First-principles data

Compound & Symmetry & System & Theory & Remark & ΔE vs. I$\bar{4}$ order [meV per atom] \\
\hline
orthorhombic AgLiIn$_2$Te$_4$ & Fmm2, No. 42 & - & AM05 & doubtful: it includes the strain energy of another functional's geometry & 8.275 \\
CuHg2GaSe4 & Aem2 & - & SOGGA11-X & doubtful: it includes the strain energy of another functional's geometry & 7.569 \\
orthorhombic BeZnSi$_2$P$_4$ & Fmm2, No. 42 & - & DFT-r2SCAN & - & 19.00 \\
ZnLi$_2$GeS$_4$ & Aem2 & - & DFT-PBEsol & - & 9.362 \\
Ag2InAsS4 & Aem2 & - & mBEEF & doubtful: it includes the strain energy of another functional's geometry & -40.36 \\
monoclinic AuAlSnSe$_4$ & C2, No. 5 & C2 order & B1WC & doubtful: it includes the strain energy of another functional's geometry & 30.19 \\
orthorhombic Li$_2$InBS$_4$ & Ama2, No. 40 & - & DFT (LDA) & doubtful: it includes the strain energy of another functional's geometry & 43.80 \\
orthorhombic CuAgGa$_2$Se$_4$ & Fmm2, No. 42 & - & PET-OMAD-S (machine-learned potential) & - & 16.39 \\
orthorhombic CdHgZn$_2$S$_4$ & Fmm2, No. 42 & - & PBEsol+D3(BJ) & doubtful: it includes the strain energy of another functional's geometry & 12.69 \\
orthorhombic LiAgIn$_2$Se$_4$ & Aem2, No. 39 & - & DFT-r2SCAN & - & 40.48 \\